Formula & Symmetry & Case & Method & Remark & Distance from the Er atom to its nearest neighbour, Te (charge 0) [Å] & Displacement of the Er atom from the lattice site (charge 0) [Å] \\
\hline
α-As2Te3 & C2/m, #12 & Er_As defect, at the 4i position with 6 Te nearest neighbours at 2.87 Å on average & r²SCAN+rVV10 & this charge state isn't settled & 2.99 & 0.13 \\